Calculated properties

crystal; symmetry; system; functional; remark; result
monoclinic HfO2; P2_1/c, No. 14; Lu_{Hf}-Cu_{i}, charge 0, atom: Cu with 4 O at 1.89 to 2.38 Å, 3 Hf at 2.60 to 2.83 Å and 1 Lu at 2.70 Å, part of the defect; PBEsol ΔSCF on r2SCAN geometries; such values missed their lab check, which had only other elements; Cu 2p BE shift referenced to the copper-on-hafnium defect with charge -3 2.88 eV
N_O with added H near the a-SiO2/a-InGaZnO4 interface; -; 6.5 Å into the a-InGaZnO4 from interface 1; r²SCAN; "one site in one model; includes a wider rearrangement of the stack; an unsure charge correction; the passivant doesn't stay bonded at the defect; binding against interstitial H probably comes from the glass's unlike sites, not an attraction; not checked against measurements"; Eb(H) referenced to H interstitial 6.0 Å inside a-InGaZnO4, bound > 0, EF = midgap of a-InGaZnO4 0.33 eV
MoO(CH2CHCH2)* → MoO* + CH2CHCH2* on Mo(111); -; -; rev-vdW-DF2; DFT didn't follow the whole path; "Mo-C bond length in the transition state (breaking bond) 2.28 Å; ν‡ (magnitude of the imaginary frequency, fixed slab) 264 cm⁻¹; q_Bader(ads) at the TS -1.25 e; change in forward activation energy on including zero-point energy -0.04 eV"
amorphous mixed oxide of indium, gallium and zinc in the atomic proportions 10:1:1; -; "O atom (bonded to 3 In and 1 Ga; 2.95 Å from the defect) at an O vacancy with one H 2.5 Å away (charge -1; as H on metal; the missing O was bonded to 3 In and 1 Ga; the metals nearest to the vacant site are Ga at 1.6 Å, In at 2.1 Å, In at 2.2 Å, In at 2.4 Å and In at 3.6 Å)"; r²SCAN; "not checked against measurements; a learned potential made the glass; the structure isn't a minimum in HSE06; metals trap two of the electrons, and in HSE06 such forms are almost never as stable as charge +1; without the cell's charged background, about 0.2 eV higher per unit of positive charge; with the core hole its sign may differ"; "initial-state O 1s core-level binding energy shift relative to the O average in the defect-free film 0.00 eV; O 1s binding energy shift without final-state effects, relative to the same atom in the absence of the defect -0.09 eV"
HfZrO4 (hafnium zirconium oxide); Pc, No. 7; Ta_{Hf}-V_{Hf}, polar orthorhombic phase, Hf and Zr in alternate (001) planes, charge -1, atom: O with 1 O at 1.48 Å and 1 Zr at 2.14 Å, 1.7 Å from the defect; r²SCAN; -; "QTAIM atomic charge of O in the ground state -0.63 e; Δq_Bader(O) relative to the pristine bulk 0.69 e"
InGaZnO4 in a low-density amorphous state at 4.75 g/cm³; -; "Ga atom (bonded to 4 O; to 5 O without the defect; 3.23 Å from the defect) at two interstitial H from a split H2 (charge 0; as one H on metal and a hydroxyl; the metals nearest to either H are Zn at 1.6 Å, Ga at 2.5 Å, Zn at 2.5 Å, Ga at 3.2 Å and In at 3.7 Å)"; r²SCAN; "such values missed their lab check; a learned potential made the glass"; "⁷¹Ga QCC (C_Q) -27.4 MHz; ηQ 0.42"
amorphous SiO2 surface bearing 4.1 OH groups per nm²; -; "reaction O-H* + O-SiHCl2* → (O)2SiHCl* + HCl (later ligand exchange; following O-H* + SiHCl3 → O-SiHCl2* + HCl; the grafted Si is bonded to one O of the surface), surface supercell of 1.45 nm²"; ωB97M-V//r2SCAN+rVV10 with a CCSD(T) cluster correction; "r2SCAN+rVV10 missed its lab check on barriers; one patch of a glass that a learned potential made"; "E_act, greatest rise from an energy minimum to a first-order saddle point 1.22 eV; reverse reaction barrier, largest minimum-to-saddle-point rise 1.33 eV"
gas-phase ligand exchange between GeH2(CH3)2 and Al(CH3)3 to form GeH(CH3)3 and AlH(CH3)2; -; -; ωB97X-D3(BJ); -; "length of the reacting Ge–H bond in the first reactant 1.54 Å; Mayer's bond order for the reacting germanium-hydrogen bond in the first-listed reactant 0.95; Hirshfeld charge of Ge in the first reactant 0.32 e; r(Al-C) for the reacting bond of reactant 2 1.96 Å; Al-C Mayer BO (reacting bond, reactant 2) 1.05; net atomic charge of Al in the second reactant from Hirshfeld analysis 0.59 e"
Al7BN8; Cm, No. 8; point defect Mn_{B}, alloy with an ordered atomic arrangement; HSE06; this method missed its lab check on levels; emission linewidth at room temperature for electron capture by the 0 charge state 0.67 eV
vacant N site near the boundary between SiO2 and GaN(1-100); -; at a depth of 0.5 Å in the GaN from interface 1; TASK; "one site in one model; includes a wider rearrangement of the stack; the carrier is trapped on other atoms nearby; the same calculation in HSE06 missed its lab check"; "E(+1/0) − EV, with EV of GaN 2.40 eV; E(0/-1) − EV, with EV of GaN 2.09 eV"
bare Ir(111); -; band of the umbrella of CH3 bonded to Pt (2 modes per cell) at the reacting site after the step Pt(MeCp)Me3 → Pt(MeCp)Me2* + Me*, 1.0 nm² cell; r2SCAN+rVV10; "not checked against measurements; other bonds also changed, which the equation doesn't show; the product may have lower forms"; absolute IR intensity A per cell (E-field perpendicular to the surface) 7.7 km/mol
amorphous GaZnO_x (Ga/Zn = 5/1); -; "Ga atom (bonded to 5 O; 3.27 Å from the defect) at an O vacancy holding one H (charge -1; as H on metal; the missing O was bonded to 3 Ga; nearest metals Ga at 1.6 Å, Ga at 1.7 Å, Ga at 2.1 Å, Ga at 3.2 Å and Ga at 3.6 Å)"; LAK on r2SCAN geometries; "such values missed their lab check; a learned potential made the glass; metals trap two of the electrons"; ⁷¹Ga QCC (C_Q) -15.1 MHz
amorphous InGaO_x (In/Ga = 2/1); -; "O atom (bonded to 3 In; to 4 In without the defect; 2.51 Å from the defect) at an O vacancy holding one H (charge -1; as H on metal; the missing O was bonded to 2 In and 1 Ga; nearest metals Ga at 1.8 Å, In at 2.0 Å, In at 2.4 Å, In at 3.4 Å and In at 3.5 Å)"; r²SCAN; "such values missed their lab check; a learned potential made the glass; it may ionize in a larger cell; metals trap two of the electrons, and in HSE06 such forms are almost never as stable as charge +1; includes a lasting rearrangement of the glass"; "¹⁷O quadrupole coupling constant (C_Q) 5.15 MHz; ηQ 0.54"
amorphous GaZnO_x (Ga/Zn = 1/2); -; "O atom (bonded to 1 Ga and 3 Zn; 3.94 Å from the defect) at an O vacancy (charge 0; the missing O was bonded to 1 Ga and 3 Zn; nearest metals Zn at 1.7 Å, Zn at 1.8 Å, Zn at 1.9 Å, Ga at 3.0 Å and Zn at 3.2 Å)"; HSE06 on r2SCAN geometries; "such values missed their lab check; a learned potential made the glass; includes a lasting rearrangement of the glass"; ¹⁷O quadrupole coupling constant (C_Q) -2.95 MHz
[Mn(HSO4)(H2O)5]⁺(aq) = [Mn(SO4)(H2O)5](aq) + H⁺(aq); -; ligand, in any protonation state: sulfate; r2SCAN-D4/SMD//B3LYP-D4 with no outer waters and a literature proton hydration energy; "the same calculation in ωB97M-V/SMD missed its lab check; the method's mean absolute error on like measurements is 4.0 log units"; negative base-10 logarithm of the acid dissociation constant at 25 °C -1.6
HfB2 (hafnium boride); P6/mmm, No. 191; dissolved Rh, chemical-potential range limited by precipitation of the pure elements or by vacancies forming spontaneously, without other compounds as competing phases; optB86b-vdW on r2SCAN geometries; "the same calculation in r2SCAN missed its lab check; may not be converged with the cell's size; this route is in doubt"; "Q (V_Hf mechanism, equilibrium, Hf-rich, from the most stable site) 11.08 eV; activation energy for Hf-vacancy-mediated diffusion at equilibrium under B-rich conditions, referenced to the most stable site 6.10 eV"
bare m-ZrO2(-111) surface; -; F atom (bonded to 3 Zr of the surface) of reacted CF2 (split into CF (on O and Zr) and F (on Zr)), surface coverage 0.75 nm⁻²; r2SCAN ΔSCF on r2SCAN+rVV10 geometries; "not checked against measurements; other products may be lower"; "F 1s core-electron binding energy shift (ΔCEBE) relative to F bound to C in an isolated CF2 molecule -6.51 eV; initial-state term of ΔEB(F 1s) relative to F attached to C in CF2 gas -3.77 eV; electronic relaxation part of the fluorine 1s XPS shift, referenced to F attached to C in CF2 vapour -2.74 eV"
β-Si3N4(0001) surface terminated with 6.0 NH2 and 6.0 NH per nm²; -; band of the antisymmetric N-C stretch of CH3 bonded to N (one mode per cell) at the reacting site after the step N-H* + Mo(NtBu)2(NMe2)2 → N-Mo(NtBu)2(NMe2)* + HNMe2, simulation cell of 1.5 nm²; rev-vdW-DF2; "not checked against measurements; the product may have lower forms"; absolute IR intensity A per cell (E-field perpendicular to the surface) 0.3 km/mol
amorphous mixed oxide of indium, gallium and zinc in the atomic proportions 3:2:1; -; "O atom (bonded to 2 In and 1 Ga; to 3 In and 1 Ga without the defect; 3.22 Å from the defect) at an O vacancy (charge +2; the missing O was bonded to 2 In and 1 Ga; nearest metals Ga at 2.3 Å, In at 2.5 Å, In at 2.6 Å, Zn at 2.9 Å and In at 3.1 Å)"; r²SCAN; "not checked against measurements; a learned potential made the glass; without the cell's charged background, about 0.2 eV higher per unit of positive charge; with the core hole its sign may differ"; "initial-state O 1s core-level binding energy shift relative to the O average in the defect-free film 0.03 eV; O 1s binding energy shift without final-state effects, relative to the same atom in the absence of the defect -0.27 eV"
diffusion of the pair of substitutional S and a vacancy on Si sites along the coincidence interface of tetragonal MoSi2(110) with two sheets of graphene; -; matched at 4:13 surface cells, rotated by 13.9°, graphene strained by 2.1% and 1.8%; rev-vdW-DF2; "the same calculation in r2SCAN missed its lab check; an idealized interface"; "ΔEm ([-111]) 0.87 eV; in-plane diffusion barrier normal to [-111] 0.87 eV; lowest-direction migration energy relative to bulk -0.21 eV"
the reaction SiHOC(CH3)(CHC(CH3)(O))* → SiOC(CH3)(CHC(CH3)(O))* + H* on Co/Si-terminated CoSi2(110); -; -; harmonic transition-state theory on RPBE//rev-vdW-DF2; -; "log₁₀ of the forward rate constant kf (s⁻¹) at 200 °C 8.4; log₁₀ of the forward rate constant kf (s⁻¹) at 300 °C 9.3; log₁₀ of the forward rate constant kf (s⁻¹) at 400 °C 9.9; 300 °C reverse rate constant per site at unit coverages, log10(k/s⁻¹) 7.2"
MgF2(110); -; ligand transfer F* + AlCl(CH3)2 → CH3* + AlFCl(CH3), which hands CH3 to a top Mg atom (originally bonded to 5 F), cell area 1.58 nm²; transition-state theory on HSE06-D3(BJ)//r2SCAN+rVV10; "r2SCAN+rVV10 missed its lab check on barriers; a higher saddle may lie on the way; a lower path may exist; the barrier may be largely the molecule's release from another site; the products lie above the transition state; the saddle may be that of another motion"; "log10 of the unimolecular rate constant in s⁻¹ at 150 °C, adsorbed state to transition state -7.0; log10 of the unimolecular rate constant in s⁻¹ at 250 °C, adsorbed state to transition state -3.3; log10 of the unimolecular rate constant in s⁻¹ at 350 °C, adsorbed state to transition state -0.8"
a Ga vacancy near the interface of Si3N4 on the polar faces of Al0.25Ga0.75N; -; 5.8 Å into the Al0.25Ga0.75N from interface 1, the metal face, (0001), of Al0.25Ga0.75N against Si3N4, at a site bonded to 4 N; HSE06; "one site in one model; this method missed its lab check"; one third of the trace of the 14N hyperfine tensor A, atom with the most spin, charge state -2 38.8 MHz
(0001)-oriented hexagonal La2O3 with a hydroxylated surface carrying 10.0 OH sites per nm²; -; "N atom (in C8H20N2OTa; bonded to 2 C and Ta) of the adsorbed product of the step O-Ta(NtBu)(NEt2)2* + H2O → O-Ta(NtBu)(NEt2)(OH)* + HNEt2 (earlier: Ta(NtBu)(NEt2)3 binds at O-H and loses NEt2 as HNEt2), surface coverage 0.83 nm⁻²"; PBEsol ΔSCF on r2SCAN+rVV10 geometries; "its lab check passed, but had no case like this; one of several forms of this termination; the surface is metastable, as it has a lower form; the product may have lower forms; a little less sure, as it converged slowly"; BE(N 1s) relative to E_vac of the surface prior to adsorption (single-line experimental calibration) 401.53 eV